Simulation summary

DFT-r2SCAN gives CsKMoOF5 (Imm2) (+2% (010) biaxial strain) a largest local magnetic moment (spin contribution) of 0.896 μB, an E(ε) − E(0) of 0.141 meV atom⁻¹ and a direction-averaged in-plane stress σ_ip (positive for tension) of 0.351 GPa.
DFT-r2SCAN predicts that K3NiO2 (P4_2/mnm) has a largest local magnetic moment (spin contribution) of 0.849 μB.
DFT-PBEsol predicts that Hf3VO8 (Pm) has a largest local magnetic moment (spin contribution) of 0.947 μB.
DD-r²SCANH predicts that CsTlVF2Br4 (I-4m2) has a largest local magnetic moment (spin contribution) of 1.010 μB.